Computed values

An O atom (neighbours Zn at 1.96 Å (which has 4 O), Zn at 1.98 Å (4 O), Zn at 2.13 Å (4 O), In at 2.17 Å (5 O); 2.84 Å from the defect) at an O vacancy (charge 0; the missing O was bonded to 4 Zn; nearest metals Zn at 1.7 Å, Zn at 1.9 Å, Zn at 2.1 Å, Zn at 2.8 Å and Zn at 2.9 Å) in a-InZnO (In:Zn = 1:5) was studied in LAK ΔSCF on r2SCAN geometries (remark: not checked against measurements; a learned potential made the glass; it may ionize in a larger cell), where its O 1s core-level shift (CLS) from the mean O binding energy in the pristine film equals 0.15 eV. An O atom (bonded to 2 Si at 1.61 to 1.64 Å with an angle of 140°; 1.9 Å into the amorphous SiO2 from the interface) in a stack of a-SiO2/a-InGaZnO4 stack was studied in PBEsol ΔSCF on HSE06 geometries (remark: atoms' shifts narrowly missed their lab check; one small model of the interface; includes this model's interface dipole), where its core-level shift (CLS) of O 1s from its mean binding energy at interior sites of the amorphous InGaZnO4 equals 1.32 eV, its O 1s BE shift due to initial-state effects, relative to the average BE inside the a-InGaZnO4 layer equals -0.32 eV and its final-state screening component of the O 1s XPS shift from the mean line in the bulk-like region of the amorphous InGaZnO4 equals 1.64 eV. Within LAK ΔSCF on r2SCAN geometries, an O atom (of a hydroxyl; neighbours Zn at 1.98 Å (which has 4 O), In at 2.19 Å (5 O), In at 2.53 Å (6 O); H at 0.970 Å; 0.97 Å from the defect) at interstitial H (charge +1; as a hydroxyl; nearest metals Zn at 2.3 Å, In at 2.6 Å, In at 2.8 Å, Ga at 2.8 Å and Zn at 3.3 Å) in a-InGaZnO (In:Ga:Zn = 1:1:2) (remark: a learned potential made the glass; without the cell's charged background, about 0.2 eV higher per unit of positive charge) is found to have an O 1s core-level shift (CLS) from the mean O binding energy in the pristine film of 2.07 eV. An O atom (neighbours Ga at 1.85 Å (which has 4 O), In at 2.08 Å (5 O), In at 2.09 Å (5 O)) in reduced-density amorphous InGaZnO4 (ρ = 5.53 g cm⁻³) (defect-free, melt-quenched sample 3) was studied in r2SCAN ΔSCF (remark: not checked against measurements; a learned potential made the glass), where its O 1s core-level shift (CLS) from the mean O binding energy in the pristine film equals 0.02 eV.